Relaxed structures from a DFT study of the reaction O-H* + O-SnMe(NMe2)2* → (O)2SnMe(NMe2)* + HNMe2 (later ligand exchange; following O-H* + SnMe(NMe2)3 → O-SnMe(NMe2)2* + HNMe2; the grafted Sn is bonded to one O and one OH of the surface) on hydroxylated rutile SnO2(110), with 4.7 terminal OH and 4.7 bridging OH per nm²

They can include metastable forms and reference structures, such as a clean host or a free molecule. Learned potentials proposed many of the starting structures, and made any amorphous part.

A slab (C3H31NO108Sn49), relaxed in r2SCAN+rVV10 with the first 90 atoms held:
192
Lattice="11.7086 0 0 4.0184 10.9974 0 0 0 32.5" pbc="T T F"
H 0.828 0.143 6.004
H 3.453 1.976 6.006
H 6.062 3.806 6
H 8.692 5.643 6.003
H 11.317 7.475 6.007
H 13.927 9.304 6.001
O 2.922 1.295 6.444
O 5.537 3.125 6.444
O 8.164 4.962 6.444
O 10.786 6.794 6.445
O 13.402 8.622 6.445
O 4.319 10.459 6.444
H 6.565 1.755 6.693
H 9.187 3.588 6.692
H 11.807 5.422 6.694
H 2.718 7.256 6.695
H 5.341 9.089 6.694
H 7.963 10.921 6.693
O 7.095 1.01 7.107
O 9.716 2.843 7.107
O 12.337 4.676 7.109
O 3.249 6.51 7.108
O 5.871 8.343 7.108
O 8.492 10.176 7.108
O 9.669 0.12 8.24
O 12.29 1.953 8.241
O 3.202 3.786 8.242
O 5.824 5.619 8.24
O 8.445 7.452 8.241
O 11.066 9.284 8.242
Sn 2.659 1.777 8.392
Sn 5.279 3.61 8.392
Sn 7.901 5.443 8.391
Sn 10.522 7.275 8.392
Sn 13.143 9.109 8.392
Sn 4.056 10.942 8.392
Sn 8.5 1.793 8.464
Sn 11.122 3.626 8.466
Sn 2.034 5.459 8.466
Sn 4.655 7.292 8.465
Sn 7.277 9.125 8.466
Sn 9.898 10.958 8.466
O 4.719 1.633 8.638
O 7.339 3.466 8.635
O 9.961 5.299 8.638
O 12.582 7.132 8.639
O 3.494 8.965 8.635
O 6.116 10.798 8.637
O 7.262 0.776 9.745
O 9.883 2.609 9.745
O 12.504 4.442 9.746
O 3.417 6.274 9.745
O 6.038 8.107 9.745
O 8.659 9.94 9.746
O 11.658 0.071 10.449
O 2.571 1.904 10.45
O 5.192 3.738 10.449
O 7.813 5.571 10.449
O 10.434 7.403 10.45
O 13.055 9.236 10.45
Sn 1.314 0.911 11.747
O 5.114 1.058 11.712
Sn 3.936 2.744 11.747
O 7.735 2.891 11.712
Sn 6.556 4.577 11.747
O 10.356 4.724 11.713
Sn 9.178 6.41 11.747
O 12.977 6.557 11.713
Sn 11.799 8.243 11.747
O 3.89 8.39 11.713
Sn 14.42 10.076 11.748
O 6.511 10.223 11.714
Sn 7.173 0.905 11.802
Sn 9.794 2.737 11.802
Sn 12.415 4.57 11.802
Sn 3.328 6.403 11.802
Sn 5.949 8.236 11.802
Sn 8.57 10.069 11.803
O 9.226 0.759 11.857
O 11.847 2.592 11.857
O 2.76 4.425 11.858
O 5.381 6.258 11.858
O 8.002 8.091 11.858
O 10.623 9.924 11.857
O 2.657 1.782 13.054
O 5.278 3.615 13.054
O 7.899 5.448 13.054
O 10.52 7.281 13.055
O 13.141 9.114 13.055
O 4.054 10.947 13.054
O 7.13 0.961 13.846
O 9.743 2.807 13.845
O 12.368 4.644 13.848
O 3.281 6.479 13.851
O 5.906 8.298 13.852
O 8.527 10.126 13.851
O 12.261 1.997 15.041
O 3.177 3.84 15.038
Sn 11.703 0.02 15.1
O 9.648 0.163 15.065
Sn 8.464 1.844 15.146
Sn 2.612 1.853 15.093
Sn 5.224 3.677 15.115
Sn 7.847 5.511 15.099
O 5.791 5.657 15.067
Sn 10.472 7.346 15.096
O 8.416 7.491 15.062
Sn 13.099 9.18 15.092
O 11.043 9.327 15.063
Sn 5.842 0.008 15.159
O 4.671 1.694 15.164
O 7.283 3.527 15.188
Sn 11.089 3.678 15.15
O 9.906 5.36 15.187
Sn 13.713 5.516 15.159
O 12.532 7.197 15.179
Sn 4.625 7.344 15.158
O 3.45 9.033 15.193
Sn 7.243 9.175 15.164
O 6.066 10.859 15.179
O 7.202 0.866 16.446
O 9.821 2.692 16.444
O 12.449 4.525 16.451
O 3.352 6.391 16.468
O 5.972 8.196 16.469
O 8.589 10.031 16.465
O 2.541 1.965 17.118
O 10.405 7.444 17.147
O 13.052 9.271 17.147
O 11.652 0.13 17.166
O 5.121 3.76 17.183
O 7.758 5.611 17.156
O 5.065 1.102 18.318
O 7.684 2.942 18.294
O 10.31 4.78 18.291
O 12.924 6.619 18.284
Sn 1.317 0.988 18.439
Sn 6.504 4.599 18.432
Sn 9.151 6.436 18.413
Sn 11.772 8.289 18.417
O 3.883 8.47 18.424
Sn 14.395 10.139 18.408
O 6.467 10.261 18.378
Sn 7.122 0.964 18.503
Sn 3.862 2.757 18.507
Sn 9.743 2.802 18.499
Sn 12.379 4.63 18.508
Sn 3.282 6.481 18.532
Sn 5.952 8.26 18.533
Sn 8.528 10.141 18.536
O 9.196 0.794 18.628
O 11.797 2.641 18.628
O 5.348 6.275 18.643
O 8.01 8.104 18.604
O 10.63 9.955 18.576
O 2.739 4.493 18.657
O 2.614 1.788 19.754
O 5.313 3.565 19.829
O 7.924 5.4 19.788
O 10.543 7.251 19.796
O 13.178 9.085 19.795
O 4.027 10.954 19.804
H 5.841 2.817 20.225
H 8.447 4.663 20.206
H 11.075 6.509 20.2
H 13.685 8.299 20.172
O 6.885 1.375 20.476
O 9.504 3.215 20.478
O 12.103 5.086 20.475
O 2.915 6.928 20.491
O 8.573 10.28 20.542
O 5.926 8.463 20.553
H 6.306 0.684 20.837
H 2.305 6.257 20.835
H 8.896 2.56 20.853
H 11.5 4.432 20.857
H 8.539 9.368 20.858
H 2.509 0.827 21.137
Sn 4.775 9.81 21.261
H 12.131 1.845 21.559
N 1.981 0.48 21.982
C 1.105 1.61 22.376
H 1.72 2.488 22.58
H 14.201 10.051 22.617
H 3.082 8.365 22.682
H 7.602 10.331 22.699
C 15.065 9.413 22.786
C 2.929 0.124 23.053
H 3.537 0.994 23.309
H 0.537 1.344 23.269
H 3.792 9.605 23.765
H 6.399 10.799 23.94

A slab (C3H31NO108Sn49), relaxed in r2SCAN+rVV10 with the first 90 atoms held:
192
Lattice="11.7086 0 0 4.0184 10.9974 0 0 0 32.5" pbc="T T F"
H 0.828 0.143 6.004
H 3.453 1.976 6.006
H 6.062 3.806 6
H 8.692 5.643 6.003
H 11.317 7.475 6.007
H 13.927 9.304 6.001
O 2.922 1.295 6.444
O 5.537 3.125 6.444
O 8.164 4.962 6.444
O 10.786 6.794 6.445
O 13.402 8.622 6.445
O 4.319 10.459 6.444
H 6.565 1.755 6.693
H 9.187 3.588 6.692
H 11.807 5.422 6.694
H 2.718 7.256 6.695
H 5.341 9.089 6.694
H 7.963 10.921 6.693
O 7.095 1.01 7.107
O 9.716 2.843 7.107
O 12.337 4.676 7.109
O 3.249 6.51 7.108
O 5.871 8.343 7.108
O 8.492 10.176 7.108
O 9.669 0.12 8.24
O 12.29 1.953 8.241
O 3.202 3.786 8.242
O 5.824 5.619 8.24
O 8.445 7.452 8.241
O 11.066 9.284 8.242
Sn 2.659 1.777 8.392
Sn 5.279 3.61 8.392
Sn 7.901 5.443 8.391
Sn 10.522 7.275 8.392
Sn 13.143 9.109 8.392
Sn 4.056 10.942 8.392
Sn 8.5 1.793 8.464
Sn 11.122 3.626 8.466
Sn 2.034 5.459 8.466
Sn 4.655 7.292 8.465
Sn 7.277 9.125 8.466
Sn 9.898 10.958 8.466
O 4.719 1.633 8.638
O 7.339 3.466 8.635
O 9.961 5.299 8.638
O 12.582 7.132 8.639
O 3.494 8.965 8.635
O 6.116 10.798 8.637
O 7.262 0.776 9.745
O 9.883 2.609 9.745
O 12.504 4.442 9.746
O 3.417 6.274 9.745
O 6.038 8.107 9.745
O 8.659 9.94 9.746
O 11.658 0.071 10.449
O 2.571 1.904 10.45
O 5.192 3.738 10.449
O 7.813 5.571 10.449
O 10.434 7.403 10.45
O 13.055 9.236 10.45
Sn 1.314 0.911 11.747
O 5.114 1.058 11.712
Sn 3.936 2.744 11.747
O 7.735 2.891 11.712
Sn 6.556 4.577 11.747
O 10.356 4.724 11.713
Sn 9.178 6.41 11.747
O 12.977 6.557 11.713
Sn 11.799 8.243 11.747
O 3.89 8.39 11.713
Sn 14.42 10.076 11.748
O 6.511 10.223 11.714
Sn 7.173 0.905 11.802
Sn 9.794 2.737 11.802
Sn 12.415 4.57 11.802
Sn 3.328 6.403 11.802
Sn 5.949 8.236 11.802
Sn 8.57 10.069 11.803
O 9.226 0.759 11.857
O 11.847 2.592 11.857
O 2.76 4.425 11.858
O 5.381 6.258 11.858
O 8.002 8.091 11.858
O 10.623 9.924 11.857
O 2.657 1.782 13.054
O 5.278 3.615 13.054
O 7.899 5.448 13.054
O 10.52 7.281 13.055
O 13.141 9.114 13.055
O 4.054 10.947 13.054
O 7.13 0.961 13.846
O 9.743 2.807 13.845
O 12.368 4.643 13.848
O 3.281 6.478 13.851
O 5.907 8.298 13.852
O 8.526 10.126 13.851
O 12.261 1.997 15.041
O 3.178 3.839 15.038
Sn 11.703 0.02 15.1
O 9.648 0.163 15.064
Sn 8.464 1.844 15.147
Sn 2.612 1.853 15.093
Sn 5.224 3.677 15.115
Sn 7.847 5.511 15.099
O 5.792 5.657 15.067
Sn 10.472 7.346 15.096
O 8.416 7.491 15.062
Sn 13.099 9.18 15.093
O 11.043 9.327 15.063
Sn 5.842 0.008 15.16
O 4.671 1.694 15.165
O 7.283 3.527 15.188
Sn 11.089 3.678 15.15
O 9.907 5.36 15.186
Sn 13.713 5.516 15.16
O 12.532 7.196 15.178
Sn 4.625 7.344 15.157
O 3.45 9.033 15.193
Sn 7.243 9.176 15.165
O 6.066 10.859 15.178
O 7.202 0.866 16.447
O 9.821 2.692 16.445
O 12.45 4.525 16.451
O 3.353 6.39 16.468
O 5.972 8.196 16.468
O 8.59 10.032 16.465
O 2.543 1.965 17.118
O 10.405 7.444 17.147
O 13.051 9.271 17.148
O 11.652 0.129 17.165
O 5.122 3.76 17.183
O 7.759 5.61 17.156
O 5.066 1.101 18.325
O 7.685 2.941 18.295
O 10.311 4.78 18.29
O 12.925 6.619 18.284
Sn 1.317 0.988 18.437
Sn 6.505 4.599 18.432
Sn 9.152 6.436 18.414
Sn 11.771 8.288 18.418
O 3.883 8.469 18.423
Sn 14.395 10.139 18.408
O 6.466 10.26 18.372
Sn 7.124 0.963 18.504
Sn 3.862 2.757 18.508
Sn 9.744 2.802 18.5
Sn 12.38 4.63 18.508
Sn 3.282 6.481 18.532
Sn 5.951 8.261 18.532
Sn 8.528 10.14 18.537
O 9.198 0.794 18.628
O 11.797 2.64 18.627
O 5.349 6.276 18.643
O 8.009 8.103 18.602
O 10.63 9.955 18.578
O 2.74 4.493 18.657
O 2.612 1.791 19.753
O 5.313 3.566 19.83
O 7.924 5.4 19.789
O 10.544 7.249 19.794
O 13.179 9.085 19.795
O 4.028 10.954 19.802
H 5.841 2.821 20.228
H 8.447 4.664 20.207
H 11.076 6.508 20.2
H 13.686 8.3 20.172
O 6.897 1.375 20.479
O 9.505 3.214 20.478
O 12.104 5.085 20.475
O 2.917 6.928 20.491
O 8.55 10.269 20.543
O 5.931 8.47 20.552
H 2.306 6.258 20.836
H 6.329 0.682 20.85
H 8.896 2.559 20.852
H 11.5 4.432 20.857
H 8.423 9.362 20.851
H 2.503 0.838 21.134
Sn 4.777 9.814 21.262
H 12.124 1.851 21.546
N 1.976 0.492 21.983
C 1.092 1.619 22.368
H 1.703 2.499 22.575
H 14.183 10.04 22.578
H 3.092 8.367 22.696
H 7.619 10.376 22.704
C 15.056 9.421 22.778
C 2.928 0.155 23.056
H 3.517 1.039 23.31
H 0.518 1.353 23.257
H 3.764 9.647 23.758
H 6.404 10.821 23.943

A slab (C3H31NO108Sn49), relaxed in r2SCAN+rVV10 with the first 90 atoms held:
192
Lattice="11.7086 0 0 4.0184 10.9974 0 0 0 32.5" pbc="T T F"
H 0.828 0.143 6.004
H 3.453 1.976 6.006
H 6.062 3.806 6
H 8.692 5.643 6.003
H 11.317 7.475 6.007
H 13.927 9.304 6.001
O 2.922 1.295 6.444
O 5.537 3.125 6.444
O 8.164 4.962 6.444
O 10.786 6.794 6.445
O 13.402 8.622 6.445
O 4.319 10.459 6.444
H 6.565 1.755 6.693
H 9.187 3.588 6.692
H 11.807 5.422 6.694
H 2.718 7.256 6.695
H 5.341 9.089 6.694
H 7.963 10.921 6.693
O 7.095 1.01 7.107
O 9.716 2.843 7.107
O 12.337 4.676 7.109
O 3.249 6.51 7.108
O 5.871 8.343 7.108
O 8.492 10.176 7.108
O 9.669 0.12 8.24
O 12.29 1.953 8.241
O 3.202 3.786 8.242
O 5.824 5.619 8.24
O 8.445 7.452 8.241
O 11.066 9.284 8.242
Sn 2.659 1.777 8.392
Sn 5.279 3.61 8.392
Sn 7.901 5.443 8.391
Sn 10.522 7.275 8.392
Sn 13.143 9.109 8.392
Sn 4.056 10.942 8.392
Sn 8.5 1.793 8.464
Sn 11.122 3.626 8.466
Sn 2.034 5.459 8.466
Sn 4.655 7.292 8.465
Sn 7.277 9.125 8.466
Sn 9.898 10.958 8.466
O 4.719 1.633 8.638
O 7.339 3.466 8.635
O 9.961 5.299 8.638
O 12.582 7.132 8.639
O 3.494 8.965 8.635
O 6.116 10.798 8.637
O 7.262 0.776 9.745
O 9.883 2.609 9.745
O 12.504 4.442 9.746
O 3.417 6.274 9.745
O 6.038 8.107 9.745
O 8.659 9.94 9.746
O 11.658 0.071 10.449
O 2.571 1.904 10.45
O 5.192 3.738 10.449
O 7.813 5.571 10.449
O 10.434 7.403 10.45
O 13.055 9.236 10.45
Sn 1.314 0.911 11.747
O 5.114 1.058 11.712
Sn 3.936 2.744 11.747
O 7.735 2.891 11.712
Sn 6.556 4.577 11.747
O 10.356 4.724 11.713
Sn 9.178 6.41 11.747
O 12.977 6.557 11.713
Sn 11.799 8.243 11.747
O 3.89 8.39 11.713
Sn 14.42 10.076 11.748
O 6.511 10.223 11.714
Sn 7.173 0.905 11.802
Sn 9.794 2.737 11.802
Sn 12.415 4.57 11.802
Sn 3.328 6.403 11.802
Sn 5.949 8.236 11.802
Sn 8.57 10.069 11.803
O 9.226 0.759 11.857
O 11.847 2.592 11.857
O 2.76 4.425 11.858
O 5.381 6.258 11.858
O 8.002 8.091 11.858
O 10.623 9.924 11.857
O 2.657 1.782 13.054
O 5.278 3.615 13.054
O 7.899 5.448 13.054
O 10.52 7.281 13.055
O 13.141 9.114 13.055
O 4.054 10.947 13.054
O 7.122 0.977 13.845
O 9.746 2.809 13.844
O 12.38 4.631 13.848
O 8.514 10.139 13.846
O 3.289 6.462 13.855
O 5.903 8.295 13.852
O 9.642 0.166 15.039
O 11.033 9.33 15.035
Sn 5.843 0.01 15.147
Sn 11.69 0.01 15.101
Sn 2.608 1.848 15.095
O 12.261 1.99 15.067
Sn 5.233 3.681 15.101
Sn 11.09 3.681 15.144
O 3.178 3.829 15.066
Sn 7.856 5.517 15.1
O 5.801 5.661 15.062
Sn 10.48 7.353 15.112
O 8.423 7.498 15.066
Sn 13.093 9.177 15.091
O 4.665 1.696 15.182
Sn 8.467 1.844 15.152
O 7.292 3.531 15.185
O 9.914 5.367 15.188
Sn 13.716 5.516 15.169
O 12.532 7.189 15.161
Sn 4.622 7.34 15.168
O 3.449 9.025 15.176
Sn 7.237 9.174 15.152
O 6.058 10.86 15.193
O 7.196 0.863 16.448
O 9.828 2.697 16.443
O 12.447 4.521 16.447
O 8.583 10.038 16.447
O 3.356 6.383 16.484
O 5.975 8.2 16.467
O 13.025 9.268 17.112
O 11.597 0.088 17.167
O 2.534 1.938 17.153
O 5.158 3.784 17.155
O 7.787 5.631 17.156
O 10.439 7.473 17.176
O 5.056 1.12 18.31
O 7.683 2.949 18.291
O 10.318 4.778 18.283
O 12.944 6.601 18.31
O 6.444 10.268 18.35
Sn 1.258 0.951 18.399
Sn 3.901 2.787 18.429
Sn 6.535 4.617 18.43
Sn 9.177 6.459 18.421
Sn 14.335 10.098 18.45
Sn 7.131 0.96 18.506
Sn 9.747 2.808 18.498
Sn 12.378 4.636 18.5
Sn 5.94 8.255 18.532
Sn 11.816 8.31 18.501
O 3.887 8.451 18.46
Sn 8.524 10.137 18.497
O 9.198 0.827 18.616
O 11.826 2.63 18.637
O 2.73 4.429 18.612
O 5.373 6.274 18.616
Sn 3.285 6.467 18.57
O 8.008 8.126 18.626
O 10.575 9.967 18.624
O 2.664 1.718 19.805
O 5.306 3.57 19.799
O 7.946 5.415 19.788
O 10.548 7.233 19.822
O 13.133 9.159 19.751
O 4.034 10.984 19.808
H 3.205 0.978 20.188
H 5.833 2.828 20.205
H 8.473 4.678 20.204
H 11.076 6.489 20.223
O 6.892 1.402 20.477
O 9.502 3.234 20.473
O 12.119 5.049 20.475
O 8.293 10.542 20.487
O 3.108 6.562 20.555
O 5.931 8.491 20.561
H 8.883 2.588 20.843
H 2.381 5.967 20.795
H 6.32 0.724 20.865
H 11.544 4.372 20.861
H 7.903 9.744 20.873
H 14.255 8.536 21.197
Sn 4.825 9.885 21.263
H 13.551 10.754 21.649
N 14.691 9.016 22.013
C 13.758 10.072 22.471
H 2.619 0.273 22.642
H 1.047 1.107 22.72
H 3.921 7.252 22.651
C 1.55 0.146 22.805
H 12.818 9.614 22.781
C 3.266 8.015 23.064
H 14.2 10.606 23.314
H 14.04 7.547 23.38
H 5.388 10.701 23.782
H 3.724 8.51 23.923

A slab (C3H31NO108Sn49), relaxed in r2SCAN+rVV10 with the first 90 atoms held:
192
Lattice="11.7086 0 0 4.0184 10.9974 0 0 0 32.5" pbc="T T F"
H 0.828 0.143 6.003
H 3.453 1.976 6.006
H 6.062 3.806 6
H 8.692 5.643 6.003
H 11.317 7.475 6.007
H 13.927 9.304 6.001
O 2.922 1.295 6.444
O 5.537 3.125 6.444
O 8.164 4.962 6.444
O 10.786 6.794 6.445
O 13.402 8.622 6.445
O 4.319 10.459 6.444
H 6.565 1.755 6.693
H 9.187 3.588 6.692
H 11.807 5.422 6.694
H 2.718 7.256 6.695
H 5.341 9.089 6.694
H 7.963 10.921 6.693
O 7.095 1.01 7.107
O 9.716 2.843 7.107
O 12.337 4.676 7.109
O 3.249 6.51 7.108
O 5.871 8.343 7.108
O 8.492 10.176 7.108
O 9.669 0.12 8.24
O 12.29 1.953 8.241
O 3.202 3.786 8.242
O 5.824 5.618 8.24
O 8.445 7.452 8.241
O 11.066 9.284 8.242
Sn 2.659 1.777 8.392
Sn 5.279 3.61 8.392
Sn 7.901 5.443 8.391
Sn 10.522 7.275 8.392
Sn 13.143 9.109 8.392
Sn 4.056 10.942 8.392
Sn 8.5 1.793 8.464
Sn 11.122 3.626 8.466
Sn 2.034 5.459 8.466
Sn 4.655 7.292 8.465
Sn 7.277 9.125 8.466
Sn 9.898 10.958 8.466
O 4.719 1.633 8.638
O 7.339 3.466 8.635
O 9.961 5.299 8.638
O 12.582 7.132 8.638
O 3.494 8.965 8.635
O 6.116 10.798 8.637
O 7.262 0.776 9.745
O 9.883 2.609 9.745
O 12.504 4.442 9.746
O 3.417 6.274 9.746
O 6.038 8.107 9.745
O 8.659 9.94 9.746
O 11.658 0.071 10.449
O 5.192 3.738 10.449
O 7.813 5.57 10.449
O 2.571 1.904 10.45
O 10.434 7.403 10.45
O 13.056 9.236 10.45
Sn 1.314 0.911 11.747
O 5.114 1.058 11.712
Sn 3.936 2.744 11.747
O 7.735 2.891 11.712
Sn 6.556 4.577 11.747
O 10.356 4.724 11.713
Sn 9.178 6.41 11.747
O 12.977 6.557 11.713
Sn 11.799 8.243 11.747
O 3.89 8.39 11.713
Sn 14.42 10.076 11.748
O 6.511 10.223 11.714
Sn 7.173 0.904 11.802
Sn 9.794 2.737 11.802
Sn 12.415 4.57 11.802
Sn 3.328 6.403 11.802
Sn 5.949 8.236 11.802
Sn 8.57 10.069 11.802
O 9.226 0.759 11.857
O 11.847 2.592 11.857
O 2.76 4.425 11.858
O 5.381 6.258 11.858
O 8.002 8.091 11.858
O 10.623 9.924 11.857
O 2.657 1.782 13.054
O 5.278 3.615 13.054
O 7.899 5.448 13.054
O 10.52 7.28 13.054
O 13.141 9.114 13.054
O 4.054 10.947 13.054
O 7.13 0.961 13.846
O 9.743 2.807 13.844
O 12.368 4.644 13.848
O 3.281 6.479 13.851
O 5.907 8.298 13.852
O 8.527 10.126 13.851
O 12.261 1.997 15.04
O 3.178 3.839 15.037
Sn 11.704 0.02 15.099
O 9.648 0.163 15.063
Sn 8.464 1.843 15.146
Sn 2.612 1.853 15.093
Sn 5.224 3.676 15.115
Sn 11.089 3.678 15.15
Sn 7.847 5.511 15.099
O 5.792 5.657 15.066
Sn 10.473 7.346 15.096
O 8.416 7.491 15.061
Sn 13.099 9.18 15.092
O 11.043 9.326 15.062
Sn 5.842 0.008 15.159
O 4.671 1.693 15.164
O 7.283 3.527 15.188
O 9.907 5.36 15.186
Sn 13.713 5.515 15.159
O 12.532 7.196 15.178
Sn 4.625 7.344 15.157
O 3.45 9.033 15.193
Sn 7.243 9.175 15.164
O 6.066 10.859 15.178
O 7.203 0.865 16.447
O 9.822 2.692 16.444
O 12.45 4.525 16.451
O 3.353 6.39 16.467
O 5.973 8.195 16.468
O 8.59 10.032 16.465
O 2.542 1.966 17.118
O 10.405 7.443 17.146
O 13.051 9.272 17.146
O 11.651 0.131 17.164
O 5.121 3.76 17.183
O 7.758 5.611 17.155
O 5.066 1.102 18.319
O 7.685 2.941 18.294
O 10.31 4.78 18.291
O 12.925 6.619 18.284
Sn 1.317 0.988 18.438
Sn 6.506 4.599 18.432
Sn 9.151 6.437 18.414
Sn 11.771 8.289 18.416
O 3.883 8.469 18.419
Sn 14.395 10.139 18.406
O 6.465 10.26 18.373
Sn 7.123 0.963 18.503
Sn 3.862 2.757 18.508
Sn 9.744 2.802 18.499
Sn 12.379 4.63 18.507
Sn 3.282 6.481 18.531
Sn 5.951 8.26 18.532
Sn 8.526 10.142 18.537
O 9.197 0.794 18.631
O 11.797 2.641 18.63
O 5.349 6.275 18.642
O 8.01 8.104 18.605
O 10.629 9.954 18.577
O 2.739 4.493 18.66
O 2.614 1.787 19.754
O 5.315 3.565 19.828
O 7.924 5.4 19.788
O 10.544 7.25 19.793
O 13.178 9.084 19.794
O 4.027 10.954 19.801
H 5.842 2.817 20.226
H 8.447 4.663 20.205
H 11.076 6.509 20.199
H 13.685 8.299 20.17
O 6.889 1.373 20.477
O 9.504 3.216 20.478
O 12.101 5.085 20.475
O 2.919 6.93 20.49
O 8.557 10.286 20.543
O 5.925 8.463 20.553
H 6.308 0.684 20.838
H 2.31 6.26 20.836
H 8.896 2.56 20.852
H 11.493 4.434 20.854
H 8.506 9.376 20.863
H 2.508 0.816 21.142
Sn 4.766 9.806 21.259
H 12.129 1.843 21.549
N 1.973 0.474 21.984
C 1.096 1.606 22.371
H 1.711 2.483 22.579
H 14.168 10.038 22.567
H 3.077 8.366 22.692
H 7.579 10.313 22.721
C 15.04 9.42 22.772
C 2.912 0.116 23.063
H 3.528 0.982 23.315
H 0.521 1.341 23.259
H 3.744 9.649 23.753
H 6.373 10.805 23.95

A slab (C3H31NO108Sn49), relaxed in r2SCAN+rVV10 with the first 90 atoms held:
192
Lattice="11.7086 0 0 4.0184 10.9974 0 0 0 32.5" pbc="T T F"
H 0.828 0.143 6.003
H 3.453 1.976 6.006
H 6.062 3.806 6
H 8.692 5.643 6.003
H 11.317 7.475 6.007
H 13.927 9.304 6.001
O 2.922 1.295 6.444
O 5.537 3.125 6.444
O 8.164 4.962 6.444
O 10.786 6.794 6.445
O 13.402 8.622 6.445
O 4.319 10.459 6.444
H 6.565 1.755 6.693
H 9.187 3.588 6.692
H 11.807 5.422 6.694
H 2.718 7.256 6.695
H 5.341 9.089 6.694
H 7.963 10.921 6.693
O 7.095 1.01 7.107
O 9.716 2.843 7.107
O 12.337 4.676 7.109
O 3.249 6.51 7.108
O 5.871 8.343 7.108
O 8.492 10.176 7.108
O 9.669 0.12 8.24
O 12.29 1.953 8.241
O 3.202 3.786 8.242
O 5.824 5.618 8.24
O 8.445 7.452 8.241
O 11.066 9.284 8.242
Sn 2.659 1.777 8.392
Sn 5.279 3.61 8.392
Sn 7.901 5.443 8.391
Sn 10.522 7.275 8.392
Sn 13.143 9.109 8.392
Sn 4.056 10.942 8.392
Sn 8.5 1.793 8.464
Sn 11.122 3.626 8.466
Sn 2.034 5.459 8.466
Sn 4.655 7.292 8.465
Sn 7.277 9.125 8.466
Sn 9.898 10.958 8.466
O 4.719 1.633 8.638
O 7.339 3.466 8.635
O 9.961 5.299 8.638
O 12.582 7.132 8.638
O 3.494 8.965 8.635
O 6.116 10.798 8.637
O 7.262 0.776 9.745
O 9.883 2.609 9.745
O 12.504 4.442 9.746
O 3.417 6.274 9.746
O 6.038 8.107 9.745
O 8.659 9.94 9.746
O 11.658 0.071 10.449
O 5.192 3.738 10.449
O 7.813 5.57 10.449
O 2.571 1.904 10.45
O 10.434 7.403 10.45
O 13.056 9.236 10.45
Sn 1.314 0.911 11.747
O 5.114 1.058 11.712
Sn 3.936 2.744 11.747
O 7.735 2.891 11.712
Sn 6.556 4.577 11.747
O 10.356 4.724 11.713
Sn 9.178 6.41 11.747
O 12.977 6.557 11.713
Sn 11.799 8.243 11.747
O 3.89 8.39 11.713
Sn 14.42 10.076 11.748
O 6.511 10.223 11.714
Sn 7.173 0.904 11.802
Sn 9.794 2.737 11.802
Sn 12.415 4.57 11.802
Sn 3.328 6.403 11.802
Sn 5.949 8.236 11.802
Sn 8.57 10.069 11.802
O 9.226 0.759 11.857
O 11.847 2.592 11.857
O 2.76 4.425 11.858
O 5.381 6.258 11.858
O 8.002 8.091 11.858
O 10.623 9.924 11.857
O 2.657 1.782 13.054
O 5.278 3.615 13.054
O 7.899 5.448 13.054
O 10.52 7.28 13.054
O 13.141 9.114 13.054
O 4.054 10.947 13.054
O 7.122 0.977 13.846
O 9.747 2.812 13.848
O 3.28 6.462 13.847
O 5.904 8.302 13.842
O 8.52 10.148 13.846
O 12.371 4.629 13.85
O 9.646 0.169 15.041
O 8.425 7.499 15.05
O 11.026 9.328 15.035
Sn 11.693 0.013 15.105
Sn 2.606 1.846 15.102
O 12.263 1.99 15.06
Sn 5.23 3.686 15.098
O 3.173 3.825 15.061
Sn 7.857 5.519 15.102
O 5.803 5.668 15.051
Sn 4.62 7.343 15.141
Sn 10.478 7.35 15.118
Sn 7.247 9.176 15.132
Sn 13.088 9.183 15.088
Sn 5.843 0.012 15.158
O 4.664 1.698 15.19
Sn 8.469 1.849 15.155
O 7.289 3.536 15.187
Sn 11.09 3.677 15.16
O 9.914 5.366 15.197
Sn 13.705 5.508 15.161
O 12.531 7.19 15.168
O 3.448 9.026 15.169
O 6.062 10.856 15.196
O 7.201 0.857 16.438
O 3.376 6.353 16.447
O 5.996 8.196 16.438
O 9.829 2.7 16.455
O 12.45 4.515 16.463
O 8.568 10.027 16.464
O 13.01 9.283 17.104
O 11.617 0.099 17.174
O 2.522 1.929 17.167
O 5.143 3.814 17.151
O 7.781 5.659 17.163
O 10.408 7.478 17.188
O 7.673 2.951 18.231
O 5.053 1.119 18.263
O 10.324 4.783 18.329
O 12.958 6.611 18.259
O 3.887 8.46 18.282
Sn 1.249 0.956 18.445
Sn 3.907 2.787 18.424
Sn 6.54 4.617 18.427
Sn 14.33 10.102 18.437
Sn 7.125 0.969 18.491
Sn 9.739 2.81 18.522
Sn 12.377 4.638 18.53
Sn 3.284 6.472 18.497
Sn 9.168 6.458 18.456
Sn 5.91 8.277 18.47
Sn 11.817 8.308 18.493
Sn 8.537 10.138 18.521
O 6.438 10.254 18.479
O 9.184 0.82 18.6
O 2.752 4.456 18.646
O 5.375 6.292 18.646
O 10.594 9.967 18.597
O 11.816 2.635 18.655
O 7.959 8.127 18.723
O 13.192 9.081 19.743
O 2.658 1.772 19.792
O 5.313 3.57 19.789
O 7.938 5.396 19.798
O 10.555 7.239 19.827
O 15.702 10.971 19.805
H 5.848 2.821 20.189
H 8.458 4.633 20.206
H 11.082 6.494 20.241
H 3.109 1.062 20.309
O 6.856 1.434 20.447
O 9.355 3.205 20.464
O 12.129 5.09 20.48
O 3.216 6.817 20.502
H 14.255 7.528 20.538
O 8.485 10.612 20.483
O 5.456 8.365 20.625
H 4.762 7.638 20.686
H 6.261 0.763 20.821
H 8.714 2.55 20.781
H 12.985 5.367 20.838
H 8.21 9.862 21.019
Sn 4.484 9.966 21.445
H 0.796 1.902 21.861
H 13.647 9.4 21.962
N 1.915 0.139 22.207
C 1.479 1.478 22.601
H 2.349 2.143 22.646
C 14.527 9.314 22.598
H 14.694 8.277 22.884
H 7.072 9.506 22.911
H 3.749 0.105 23.217
C 6.829 10.537 23.186
H 14.456 9.952 23.477
H 0.99 1.497 23.586
H 6.412 10.525 24.204
